DFT results

A nanosheet of BrO<sub>2</sub>U was studied in DFT (PBEsol) (remark: doubtful), where its work function equals 5.54 eV. The (110) face of Ga<sub>4</sub>Ir<sub>3</sub>Pt [#123] (10.3 Å thick layer) was studied in DFT (PBEsol), where its surface energy per unit area equals 1.63 J/m2. Within r2SCAN+SOC, the (110) face of Au<sub>4</sub>Si [#121] (15.9 Å thick layer) (remark: doubtful: it includes the strain energy of another functional's geometry) is found to have a surface energy per unit area of 0.94 J/m2. Within r2SCAN+D3(BJ), a nanosheet of Cl<sub>3</sub>INV [#2] (number of layers: 1) (remark: doubtful) is found to have an orientationally averaged effective hole mass (harmonic average) of 1.666 m_0.